According to r²SCAN on rescaled RPBE geometries, C at a vacancy trap site in Co [P6_3/mmc, No. 194] (FM state, C 5-fold coordinated to Co) (remark: not checked against measurements; this functional tends to overestimate metals' moments) has an interstitial C–vacancy binding energy without zero-point correction (positive = attractive) of 0.30 eV and a C–vacancy binding energy (relative to interstitial C, positive for attraction, including RPBE zero-point energy) of 0.31 eV.